DFT results

DFT-PBEsol run on monoclinic CeP5 in P21/m finished: near-Fermi-level density of states (DOS, window half-width ≈ 0.4 eV) = 1.453 states/eV per atom, maximum local spin moment = 0.002 μB